1. bare (100) face of TiN vs. amorphous SiO₂ with 4.1 OH per nm², initial uptake of WF6 after the inhibitor bis(dimethylamino)dimethylsilane (100 Pa; a layer with a one-molecule gap in each cell wherever it stays), P_prec = 10 Pa: transition-state theory on optB88-vdW//r2SCAN+rVV10 (no better than guessing on published processes) (remark: r2SCAN+rVV10 missed its lab check on sticking probabilities; first steps on ideal surfaces, not a film's selectivity; one patch of a glass that a learned potential made; the slab has a lower form; this approach missed its lab check on selectivity) decimal log of the ratio of uptake rates on TiN(100) and on SiO₂ at 250 °C 10.5